DFT results

Crystal, Symmetry, Method, Result
columbite-type NiV2O6, Pbcn, r2SCAN+U, shear elastic modulus 75 GPa; modulus of elasticity 196 GPa
Cd2OS, I-42d, "the study of doping limits (r2SCAN, against HSE06's band edges)", "n-type Fermi-level limit below E_C -1.93 eV; p-type Fermi-level pinning energy above the valence-band maximum 0.63 eV; min(n-type doping limit below CBM, p-type doping limit above VBM) -1.93 eV"
columbite-type magnesium niobate (211), -, r²SCAN, surface energy γ 1.1 J/m²
Mg8Sc15TiO32, R-3m, PBE0, V/N 12 Å3/atom
monoclinic CaTe2O5, P21/c, r2SCAN+rVV10, formation energy from the elements -1.8 eV/atom
cubic Ni3Al15Ge4, Im-3m, r²SCAN, K_0 84 GPa
orthorhombic NaCo2Ga3, Cmcm, r²SCAN, net magnetization 0.0 μ_B/atom
tetragonal Co4Au5 (100), I4/mmm, r²SCAN, surface energy γ 1.1 J/m²